DFT results

Formula & Space group & Theory & Ratio of bulk to shear moduli (K/G) & Longitudinal acoustic velocity [km/s] & v$_t$ [km/s] & v$_m$ [km/s] & Debye temperature [K] & Minimum lattice thermal conductivity [W/(m·K)] \\
\hline
pyrochlore Er$_2$Sn$_2$O$_7$ & - & DFT (r2SCAN) & 1.82 & 6.36 & 3.58 & 3.99 & 511 & 1.4 \\
Co$_3$O$_5$F & Pmn2$_1$ & r²SCAN+U & 1.79 & 7.63 & 4.32 & 4.80 & 694 & 2.1 \\